DFT results

cubic In2O3, O self-interstitial complexed with a Si-on-In substitution (O_i–Si_In), charge +2, spin 1/2, on the In site with 6 O at a mean 2.19 Å, about C1 symmetry, nucleus: In with 6 O at 2.10 to 2.31 Å, 3.22 Å from the atom with the most spin; DD-PBE0 on HSE06 geometries; ¹¹⁵In nuclear quadrupole coupling constant 203 MHz; Voronoi spin population of the atom 0.001 electrons
InGaZnO4 (P2/m), Si on Ga's site next to a vacancy of In, Ga and Zn ordered in rows, charge -1, spin 1/2, on the In site with 6 O at a mean 2.19 Å, about C1 symmetry, nucleus: In with 6 O at 2.14 to 2.24 Å, 5.06 Å from the atom with the most spin; HSE; ¹¹⁵In nuclear quadrupole coupling constant 164 MHz; electric field gradient asymmetry parameter 0.76; Voronoi spin population of the atom 0.000 electrons